First-principles data

HSE06 gives In on Hf's site in 1T-HfS2 (P-3m1) a distance from the In atom to its nearest neighbour, S (charge -1) of 2.61 Å and a displacement of the In atom from the lattice site (charge -1) of 0.00 Å.